Calculated properties

TiB2 in P6/mmm, Fe migration by the interstitial mechanism
functional: r2SCAN meta-GGA
net atomic charge of Fe from Bader analysis, lowest-energy state: -0.24 e
m_Fe, lowest-energy state: 0 μB
relaxation volume Ω_rel of the lowest-energy state: 15.8 Å3
shortest Fe–Ti interatomic distance in the most stable configuration: 1.85 Å
shortest Fe–B interatomic distance in the most stable configuration: 1.91 Å

orthorhombic rhodium silicide RhSi in #62, iron at the silicon position (FeSi)
functional: r2SCAN meta-GGA
Fe Bader charge: 0.72 e
atomic magnetic moment of iron: 3.46 μB
relaxation volume: 2.3 Å3
d_min(Fe-Rh): 2.48 Å
d_min(Fe-Si): 2.65 Å